First-principles data

When a film of MoB$_2$(10$\bar{1}$4) [R$\bar{3}$m] on KPrTe$_2$(0001) [R$\bar{3}$m] is calculated with r2SCAN+rVV10 (remark: this method failed a lab check: work of separation), the work of separation is 0.48 J/m².

When the Pb(111)–anti-rutile-structured Ti$_2$N(111) interface is calculated with r2SCAN+rVV10, the work of separation is 1.57 J/m², the work of adhesion (at most twice the metal's surface energy) is 0.93 J/m², the contact angle is 0 degrees and the spacing is 2.44 Å.

We ran r2SCAN+rVV10 on a film of MgPSe$_3$(0001) [R$\bar{3}$] on GaSb(110) [F$\bar{4}$3m] and found that its work of separation is 0.19 J/m², its shortest distance across is 3.78 Å and its interface dipole is -0.07 eV.

We ran r2SCAN+rVV10 on a film of CaTe(100) [Fm$\bar{3}$m] on CaCd$_2$Sb$_2$(10$\bar{1}$1) [P$\bar{3}$m1] and found that its work of separation is 0.55 J/m², its shortest distance across is 2.92 Å and its interface dipole is -0.40 eV.

When a film of RbHoO$_2$(10$\bar{1}$4) [R$\bar{3}$m] on BaTiF$_6$(10$\bar{1}$0) [R$\bar{3}$m] is calculated with r2SCAN+rVV10, the work of separation is 0.60 J/m², the shortest distance across is 2.38 Å and the interface dipole is -0.68 eV.

We ran r2SCAN+rVV10 on a film of InAs(110) [F$\bar{4}$3m] on LaYO$_3$(001) [Pnma] and found that its work of separation is 1.32 J/m² and its shortest distance across is 2.16 Å.

When a film of KH(100) [Fm$\bar{3}$m] on AlInN$_2$(100) [Pmc2$_1$] [wurtzite (11-20)] is calculated with r2SCAN+rVV10, the work of separation is 1.33 J/m², the shortest distance across is 2.08 Å and the interface dipole is -4.00 eV.

We ran r2SCAN+rVV10 on P4mm BaTiO3(100) on P63/mmc InSe(0001) and found that its work of separation is 0.34 J/m², its shortest distance across is 2.98 Å and its interface dipole is 0.11 eV.

When a film of TaN(100) [Fm$\bar{3}$m] on BiOI(001) [P4/nmm] is calculated with r2SCAN+rVV10 (remark: this method failed a lab check: work of separation), the work of separation is 0.69 J/m².

We ran r2SCAN+rVV10 on a film of CuSe$_2$(010) [Pnnm] on InI(010) [Cmcm] (remark: this method failed a lab check: work of separation) and found that its work of separation is 0.34 J/m².

When a film of Th(110) [Fm$\bar{3}$m] on MgSiN$_2$(010) [Pna2$_1$] is calculated with r2SCAN+rVV10 (remark: this method failed a lab check: work of separation), the work of separation is 2.11 J/m².

We ran r2SCAN+rVV10 on a film of TiAl(001) [P4/mmm] on Ag$_3$Sn(100) [Pmmn] and found that its work of separation is 3.36 J/m², its shortest distance across is 2.69 Å and its contact potential is -0.01 eV.

When Au(001) on Mo2N(001) (anti-anatase structure) is calculated with r2SCAN+rVV10, the work of separation is 2.78 J/m², the work of adhesion (at most twice the metal's surface energy) is 2.78 J/m², the contact angle is 4 degrees and the spacing is 2.39 Å.

When Fm-3m PbTe(111) on P63/mmc MoSe2(0001) is calculated with r2SCAN+rVV10, the work of separation is 0.30 J/m², the shortest distance across is 3.30 Å and the interface dipole is -0.43 eV.

When P6222 NbSi2(0001) on I4/m Ta4N5(100) is calculated with r2SCAN+rVV10, the work of separation is 2.85 J/m², the shortest distance across is 2.14 Å and the contact potential is 0.58 eV.

We ran r2SCAN+rVV10 on a film of PdAs$_2$(110) [Pa$\bar{3}$] on Ni$_3$N(10$\bar{1}$1) [P6$_3$22] and found that its work of separation is 3.22 J/m², its shortest distance across is 2.27 Å and its contact potential is 0.33 eV.